Calculated properties

[DFT-PBE] Li3AlH6 (R-3), Si substituting for Al (site 2 of 2), 1 in 4: calculated largest spacing between adjacent energy levels near the Fermi level = 3.042 eV, calculated energy gap between occupied and unoccupied states = 0.000 eV
[DFT-PBEsol] NbMo2Al (Ama2, orthorhombic): ΔEf = -0.24 eV per atom
[DFT (LDA)] SrAlGe(11-20) slab (P-6m2, hexagonal), 8.7 Å slab (remark: doubtful: it includes the strain energy of another functional's geometry): E_surf = 0.99 J/m^2
[DFT-PBEsol] NbRh (P4/mmm), (110) surface, 6.0 Å film: E_surf = 2.71 J/m^2